Calculated properties

Task: estimate the DFT-PBEsol result for rock salt GaN with Zn on 16.7% of the cation sites and Si on 16.7% of the cation sites (stress-free, one quasi-random Ga32Zn8Si8N48 cell) (remark: not checked against measurements).
Answer: a-axis length 4.197 Å

Q: What does rev-vdW-DF2 give for the ligand-dissociation step Ir(cyclo[CCH2CH2CHCHCH2CH2CH])* ⟶ Ir* + cyclo[CCH2CH2CHCHCH2CH2CH]* at the Ir(111) surface (remark: this method missed its lab check; the barrier may be too low, as DFT didn't follow the whole path; a much lower path may exist; DFT didn't follow the whole path)?
A: The activation energy (Ea) relative to the adsorbed reactant state is 1.83 eV.

Q: What does r2SCAN+rVV10//rev-vdW-DF2 give for N/Ti-terminated TiN(100) with adsorbed Ti(NH2)Cl3 (remark: the same calculation in rev-vdW-DF2 missed its lab check)?
A: The formation energy w.r.t. Ti(s) + HCl(g) + NH3(g) + H2(g) is -8.75 eV.

Task: estimate the TASK result for N_O with an additional H near the a-SiO2/a-InGaZnO4 interface, model 2 (1.5 Å into the amorphous InGaZnO4 from interface 1) (remark: one site in one model; a metastable level in HSE06; the glass itself may hold the carrier; the passivant doesn't stay bonded at the defect; a nearby site is lower; a lower state of another sort isn't counted; includes a wider rearrangement of the stack; an unsure charge correction; its depth differs with its charge; the same calculation in HSE06 missed its lab check).
Answer: (+4/+3) charge transition level above the a-InGaZnO4 VBM 0.69 eV

Task: estimate the DFT (LDA) result for polar orthorhombic (Pca21) HfO2 with Al on 3.12% of the cation sites and Ta on 3.12% of the cation sites (stress-free, one quasi-random Hf30AlTaO64 cell, uniform polarization reversal with oxygen crossing the cation planes, through Pbcm) (remark: the same calculation in r2SCAN+rVV10 missed its lab check; real films switch at far lower fields).
Answer: Ec (intrinsic, max. path slope, forward) 17.4 MV/cm and intrinsic coercive field from max. dE/dP along the path, backward switching 16.5 MV/cm

Q: What does DFT-PBEsol give for Sc/Nb co-doped orthorhombic Pbcn Hf0.5Zr0.5O2 with 12.5% Sc and 12.5% Nb on the cation sites (stress-free, one quasi-random Hf12Zr12Sc4Nb4O64 cell) (remark: not checked against measurements)?
A: The shortest lattice parameter of the pseudocubic cell is 4.903 Å, the intermediate pseudocubic lattice parameter is 5.181 Å and the longest pseudocubic lattice constant is 5.697 Å.

Q: What does DFT-r2SCAN give for the (10-10) face of hexagonal WC (tungsten monocarbide) (space group P-6m2) (WC-type structure, 17.7 Å slab, relaxed in the 1×1 cell, cut between atomic planes 1.68 Å apart, with C outermost on one side and W on the other, on the side cut with C outermost, for the C atom 2.32 Å below the outermost atom)?
A: The outward displacement from the ideal bulk position is -0.01 Å, the lateral displacement relative to the bulk-terminated position is 0.00 Å, the net Bader charge is -1.42 e and the d_min(C-W) is 2.194 Å.

Q: What does one-shot HSE06 on r2SCAN+rVV10 orbitals and geometries give for a slab model of the orthorhombic Pca21 ZrO2 (010) surface (free-standing, 2 cation layers) (polar axis c, bare) (remark: not checked against measurements)?
A: The E(parent bulk) − E(monoclinic P21/c bulk) is 62.4 meV per cation.

Q: What does ωB97M-V/SMD//B3LYP-D4 give for the acid-hydrolytic rupture of the Si–N linkage of Si(NHSiH3)2(NH2)-NHSiH3 (a molecular model of silicon nitride) by H3O⁺ in aqueous media (3 further explicit waters, etchant at 1 mol/L, associative path) (remark: this method missed its lab check; the change with temperature is unreliable; ωB97M-V's Si-N barriers are far below those from measured etch rates)?
A: The activation free energy at 80 °C (largest rise from the reactants or any earlier minimum) is 36.3 kJ mol⁻¹, the log10 of the pseudo-first-order Eyring rate constant per bond in s⁻¹ at 80 °C and 1 mol/L etchant is 7.5, the activation free energy at 160 °C (largest rise from the reactants or any earlier minimum) is 51.1 kJ mol⁻¹ and the log10 of the pseudo-first-order Eyring rate constant per bond in s⁻¹ at 160 °C and 1 mol/L etchant is 6.8.

Task: estimate the r2SCAN-D4//ωB97X-D3(BJ) result for the vapor-phase conversion of W(CO)5 into WH(OH)(CO)5 via H2O oxidative addition (remark: the same calculation in ωB97M-V missed its lab check on activation energies).
Answer: activation enthalpy at 298 K relative to the separated reactants on the singlet surface 72.2 kJ mol⁻¹

Task: estimate the PBE0-D3(BJ)//ωB97X-D3(BJ) result for the gas-phase ion-pair formation e⁻ + Ta(OH) → Ta⁺ + OH⁻ + e⁻ (remark: not checked against measurements; an atom's spin-orbit lowering may be too small).
Answer: thermochemical threshold at 0 K 10.52 eV

Q: What does DFT-r2SCAN give for a self-supporting film (orientation (111), thickness 1.19 nm) of cubic Au (gold) (space group Fm-3m) (5 atomic layers)?
A: The density of states at the Fermi level is 0.292 states/(eV atom).

Task: estimate the r2SCAN-D4//ωB97X-D3(BJ) result for the gas-phase dissociative electron attachment e⁻ + GaCl2(NEtMe) → GaCl2 + NEtMe⁻ (remark: not checked against measurements).
Answer: thermochemical threshold at 0 K 2.37 eV

Task: estimate the r2SCAN+rVV10 result for a gain peak (mostly the O-H stretch of hydrogen-bonded OH bonded to Ge) in the infrared difference spectrum (after less before, reacting groups only, field normal to the surface, 20 cm-1 line width) of the step O-H* + Hf(NMe2)4 → O-Hf(NMe2)3* + HNMe2 on Ge(100)-(2×1), with one OH and one H on each dimer, and every OH on the same side of the row (1.3 nm² cell) (remark: the product may have lower forms).
Answer: band position (harmonic approximation) 3128 cm⁻¹

Task: estimate the harmonic transition-state theory on r2SCAN+rVV10//rev-vdW-DF2 result for the reaction AlF3* → AlF2* + F* on Al/Ni-terminated NiAl(110) (remark: the same calculation in rev-vdW-DF2 missed its lab check on barriers; no saddle was found on the path).
Answer: log10 of the forward rate constant in s⁻¹ at 200 °C 5.6, log10 of the forward rate constant in s⁻¹ at 300 °C 7.2, log10 of the forward rate constant in s⁻¹ at 400 °C 8.3, log10(k_rev/s⁻¹) at 300 °C, per site at unit coverages 13.1 and log10 of the reactive sticking coefficient at 300 °C 0.0

Q: What does DFT-r2SCAN give for a Zn atom (bonded to 4 O; 3.19 Å from the defect) at an O vacancy (charge +2; the missing O was bonded to 1 Ga and 3 Zn; nearest metals Zn at 2.3 Å, Zn at 2.4 Å, Ga at 2.7 Å, Zn at 2.7 Å and Zn at 3.2 Å) in amorphous gallium-zinc oxide (1:5 Ga:Zn) (remark: not checked against measurements; a learned potential made the glass; without the cell's charged background, about 0.2 eV higher per unit of positive charge; with the core hole its sign may differ)?
A: The initial-state Zn 1s binding energy relative to the average for zinc in the defect-free film is -0.05 eV and the initial-state ΔBE(Zn 1s) vs. the same atom without the defect is 0.10 eV.